First-principles data

ωB97X-D3(BJ) predicts that gaseous SiF2(OH) (name: difluoro(hydroxo)silicon) has a ZPVE of 0.533 eV, a lowest harmonic wavenumber ν̃_min of 182 cm^-1 and a highest harmonic frequency ω$_{max}$ of 3917 cm^-1.

HSE06 hybrid DFT predicts that monoclinic Ni$_2$YB$_2$ (space group C2/c) (r2SCAN structure, axes b < c < a) has a resistivity-mean free path product ρλ in the constant-λ approximation (from the orientationally averaged conductivity) of 15.8 ×10⁻¹⁶ Ω m².

HISS + one-dimensional multiphonon theory with HSE06 coupling gives the fluorine-vacancy pair ($\mathrm{F_{O}}$–$\mathrm{V_{O}}$) in baddeleyite-type hafnium oxide (on the O site with 4 Hf neighbours at a mean 2.20 Å and the O site with 3 Hf neighbours at a mean 2.08 Å, net spin 0 μB at charge -1 and 1 μB at charge -2) (remark: a lower electronic state was found; such values missed their lab check badly, and real capture can be far faster) an electron trapping cross-section at room temperature, direct multiphonon mechanism, trap charge -1 before capture of 1.4e-17 cm².

a mean-field microkinetic model on rev-vdW-DF2 (worse than guessing on published processes) gives thermal ALD of RuAl on Al-terminated RuAl(100) from Ru(chd)(CO)3, then Al(CH3)3, then H2 (doses: 10 Pa for 2 s then 100 Pa for 10 s then 100 Pa for 10 s, with 5 s purges, chd: 1,3-cyclohexadiene) (remark: this model missed its lab check; growth from the precursor alone may be false; the model has no sink for the precursor's carbon, so any that stays limits growth; no growth of RuAl, with solid C favoured; that may be false, as this functional puts deposition too far uphill) a net Al growth per cycle at 100 °C of 0.00 atoms/nm² and a net Ru growth per cycle at 100 °C of 0.00 atoms/nm².